Simulation summary

Q: What does rigid-ion Morse (force field) give for BaCaTi2O6 (P4/mmm) (+1% biaxial strain in the (001) plane)?
A: The lowest optical phonon at the zone centre (negative if imaginary) is 93.42 cm⁻¹.